the third transition state in the aqueous cleavage of the Sn-N bond of Sn(OH)3-NHSn(OH)3 (a cluster model of the oxidised surface of a nitride of Sn) by HF2⁻ (3 further explicit waters, etchant at 1 mol/L, a path on which the metal first binds the new group; at this point: Sn-N breaks) was studied in ωB97M-V/SMD//B3LYP-D4, where its Sn(central)–N(leaving) Wiberg index equals 0.07.